Computed values

## shorted thin-film capacitor of wurtzite-structured Al$_{0.67}$Sc$_{0.33}$N(0001) with Ti-terminated TiN(111) as top and bottom electrodes, 8 cation planes thick, ordered alloy with zigzag chains of the rarer cation, rock-salt TiN strained to fit the film, abrupt single-domain model, with Al in place of all the outermost cations at its top interface, polarized toward the top interface, planes counted from the interface that the polarization points away from
r2SCAN+rVV10 results
remark: not checked against measurements; the electrode is strained by up to 5.6%
local density of states at the Fermi energy in cation plane 1: 0.056 per eV per cation
local density of states at the Fermi energy in cation plane 2: 0.0068 per eV per cation
local density of states at the Fermi energy in cation plane 3: 0.00073 per eV per cation
local density of states at the Fermi energy in cation plane 4: 9.7e-05 per eV per cation
local density of states at the Fermi energy in cation plane 5: 0.00028 per eV per cation
local density of states at the Fermi energy in cation plane 6: 0.00075 per eV per cation

## a shorted capacitor of polar (Pca21) Hf0.5Zr0.5O2 (001) between Ti-ended TiN(111) electrodes, 8 cation planes thick, ordered alloy, rock-salt TiN strained to fit the film, abrupt single-domain model, polarization counted from cubic fluorite, polarized from bottom to top, with one added H atom in the top electrode, one per 79 Å², neutral cell, planes counted from the interface that the polarization points away from
r2SCAN+rVV10 results
remark: not checked against measurements; the film became distorted at an interface
local density of states at the Fermi energy in cation plane 1: 0.24 per eV per cation
local density of states at the Fermi energy in cation plane 2: 0.013 per eV per cation
local density of states at the Fermi energy in cation plane 3: 0.0019 per eV per cation
local density of states at the Fermi energy in cation plane 4: 0.00034 per eV per cation
local density of states at the Fermi energy in cation plane 5: 0.0013 per eV per cation
local density of states at the Fermi energy in cation plane 6: 0.016 per eV per cation